Calculated properties

Formula & Space group & Theory & Result \\
\hline
KLuO$_2$ & P6$_3$/mmc & MS2 & harmonic mean of the directional hole effective masses 1.242 m₀ \\
HfSiC$_2$ & Pmc2$_1$ & HSE06 hybrid DFT & V/N 13 Å³ per atom \\